Computed values

Calculations on PrTeCl (P4/nmm) with HSE06 yield a calculated width of the largest electronic gap close to EF of 1.074 eV, a calculated ε(lowest unoccupied) − ε(highest occupied) of 1.074 eV and a maximum local spin moment of 2.006 μB. Calculations on OsTlO3 (R-3) with r2SCAN yield a unit-cell parameter a of 5.349 Å and a unit cell dimension c of 20.44 Å. With vdW-DF2, we obtain for Ga substituting for Al in delafossite AgAlO2 (R-3m) (1 in 7) (remark: doubtful: it includes the strain energy of another functional's geometry) a ΔE_sub of 3.75 eV. Calculations on RuNbO4 (P-421m) with PBEsol yield a heat of formation of -1.99 eV atom⁻¹. Calculations on gold on the zinc site in stannite Cu2ZnSiTe4 (I-42m) (1 in every 4 substituted) with PBEsol yield a ΔE_sub of 0.70 eV. With r2SCAN, we obtain for iron on the rhodium site in ScRh2Ni (P4/mmm) (1 in every 16 substituted) a density of states within about 0.4 eV of the Fermi energy of 0.937 states/eV per atom, an electron spin polarization in an energy window around EF of 3.19 %, a net magnetic moment of the simulation cell (spin only) of 4.253 μB and a maximum local spin moment of 3.246 μB. Calculations on neutral interstitial nitrogen in Zr6CN (P-31c) (supercell size: 32 atoms) with r2SCAN+SOC yield a density of states within about 0.4 eV of the Fermi energy of 0.800 states/eV per atom. Calculations on a (110)-oriented CaPtP surface (Pmc21) (film 7.7 angstroms in thickness) with rev-vdW-DF2 (remark: doubtful: it includes the strain energy of another functional's geometry) yield a specific surface energy of 1.48 J/m². With PBEsol, we obtain for VWIr2 (Imma) a V/N of 14.2 Å3/atom. Calculations on a (010)-oriented Mg2AgInS4 surface (Cm) (film 8.1 angstroms in thickness) with HSEsol (remark: doubtful: it includes the strain energy of another functional's geometry) yield a specific surface energy of 0.50 J/m². Calculations on MoNb2AlC3 (Cm) with r2SCAN yield a density of states within about 0.4 eV of the Fermi energy of 0.347 states/eV per atom. With PBEsol, we obtain for nickel on the ruthenium site in YRuIrB2 (I-4m2) (1 in every 5 substituted) a ΔE_sub of -0.02 eV.